compound  symmetry  system  theory  remark  formation energy [eV]
CaCuIn4 intermetallic  P21/m  neutral V_Cu, 24-atom supercell, referenced to the pure elements  optB88-vdW  doubtful: it includes the strain energy of another functional's geometry  0.04